First-principles data

We ran DFT (PBEsol) on a sheet of VTe2 (+1% biaxial strain in its plane) and found that its work function φ is 4.64 eV. When hexagonal TaVC2 (space group P-6) is calculated with revPBE, the DOS within ~0.4 eV of E_F is 0.521 states/eV per atom. When orthorhombic SnSi2CGe2 (space group Imm2) is calculated with DFT (PBEsol), the unit-cell edge length a is 3.614 Å, the unit cell dimension b is 3.837 Å, the length of lattice vector c is 16.45 Å, the D_calc is 4.835 g/cm3, the nearest-neighbor distance averaged over all atoms is 2.226 Å and the d_min(C–first shell) is 2.030 Å. We ran WC on Li2AuGa (space group F-43m) (at 10 GPa) and found that its DOS within ~0.2 eV of E_F is 0.272 states/eV per atom and its Fermi velocity averaged over the Fermi surface is 10.93 10⁵ m/s. We ran DFT (PBE) on tetragonal Ba2TiNbO6 (space group P4/mmm) (+2% [100] uniaxial strain) and found that its Fermi-level density of states is 0.221 states/eV per atom, its energy relative to the unstrained structure is 3.822 meV atom⁻¹ and its σ_uniaxial (tensile > 0) is 4.563 GPa. We ran PET-OMat-S (machine-learned potential) on rhombohedral Bi2TiAlO6 (space group R3) and found that its lowest optical phonon frequency at Γ (imaginary shown as negative) is 66.40 cm-1. We ran r2SCAN meta-GGA on In5GaAs6 (space group Cm) (+1.2% biaxial strain in the (001) plane) and found that its mean atomic volume is 28.0 Å3/atom. When tetragonal CdTeMoO6 (space group P-421m) (under biaxial strain of +1% in the (001) plane) is calculated with HSE06@PBE, the calculated lowest direct band-gap energy E_dir is 4.784 eV. Experiment gives unstrained CdTeMoO6 (tetragonal, P-421m) a band gap of 3.59 eV. We ran DFT (PBEsol) on MgZnSiO4 (space group I212121) (+1.5% shear strain between [010] and [100]) and found that its nearest-neighbor distance averaged over all atoms is 1.738 Å, its d_min(Mg–first shell) is 1.965 Å and its longest Mg bond length in the first coordination shell is 1.975 Å. When NbCo2NiSi2 (space group Pmn21) (on the lattice of VCo2NiSi2) is calculated with DFT (PBEsol), the DOS within ~0.4 eV of E_F is 0.678 states/eV per atom. We ran PBE+D3(BJ) on Hf3V2S2Se8 (space group P3m1) (+1.6% uniaxial strain along [1-100]) and found that its DOS within ~0.4 eV of E_F is 0.401 states/eV per atom, its degree of spin polarisation around E_F is 63.91 %, its largest atomic spin magnetic moment is 1.269 Bohr magnetons, its energy relative to the unstrained structure is 1.637 meV atom⁻¹ and its σ_uniaxial (tensile > 0) is 1.540 GPa. When ZrWSi2 (space group Pmmm) is calculated with DFT-LDA, the Fermi velocity averaged over the Fermi surface is 5.423 10⁵ m/s. When hexagonal LiNa2CuSe2 (space group P-6m2) is calculated with PET-OMat-S (machine-learned potential), the mean atomic volume is 20.5 Å3/atom. We ran DFT (PBE) on rhombohedral Li4CuF5 (space group R-3m) and found that its D_calc is 3.454 g/cm3, its nearest-neighbor distance averaged over all atoms is 2.050 Å, its unit-cell edge length a is 2.867 Å, its length of lattice vector c is 37.75 Å and its average distance from the Cu site to its 6 nearest neighbors is 2.325 Å. When trigonal ordered Sn0.25Si0.75 (space group P3m1) is calculated with DFT (PBE) (remark: without LO-TO splitting), the highest optical phonon frequency at Γ is 449 cm-1. We ran DFT (PBE) on hexagonal ordered CaCl1.5Br0.5 (space group P-6m2) and found that its lowest optical phonon frequency at Γ (imaginary shown as negative) is 32.69 cm-1 and its one-third of the trace of the high-frequency dielectric tensor is 2.535. We ran DFT (PBE) on a two-dimensional structure of AlGaCuS4 (remark: doubtful) and found that its work function φ is 6.59 eV. When L11 PtCu (space group R-3m) (-1% [0001] uniaxial strain) is calculated with PET-OMat-S (machine-learned potential), the mean atomic volume is 13.9 Å3/atom. When monoclinic ordered Ga0.5Al0.5As0.5P0.5 (space group Pm) (-4.5% [010] uniaxial strain) is calculated with DFT (PBEsol), the longest As bond length in the first coordination shell is 2.438 Å and the mean strain normal to the load axis is 1.076 %. When orthorhombic Hf3SiO8 (space group Immm) is calculated with DFT (PBEsol), the unit-cell edge length a is 6.168 Å, the unit cell dimension b is 6.552 Å, the length of lattice vector c is 6.617 Å, the D_calc is 8.589 g/cm3, the nearest-neighbor distance averaged over all atoms is 1.906 Å and the d_min(Si–first shell) is 1.803 Å. We ran r2SCAN meta-GGA on Y2Sc2InGa2N7 (space group Imm2) (-1% biaxial strain in the (010) plane) and found that its longest In bond length in the first coordination shell is 2.371 Å and its strain along the (010) plane normal is 0.803 %. When monoclinic Ta2V3CN4 (space group Cm) is calculated with r2SCAN+rVV10, the DOS within ~0.2 eV of E_F is 0.437 states/eV per atom. We ran DFT (PBEsol) on bcc Co and found that its D_calc is 9.275 g/cm3, its nearest-neighbor distance averaged over all atoms is 2.393 Å, its unit-cell edge length a is 2.763 Å and its average distance from the Co site to its 8 nearest neighbors is 2.393 Å. In the lab, it shows a = 2.827 Å (bcc). In the lab, Co (α, hcp, P63/mmc) shows a density of 8.9 g/cm³ (293 K). We ran HSE06 hybrid DFT on rhombohedral MgTiO3 (space group R-3) (lattice parameters set to MnTiO3 values) and found that its calculated lowest direct band-gap energy E_dir is 5.076 eV. When unstrained MgTiO3 (geikielite, R-3) is measured, the band gap is 3.7 eV.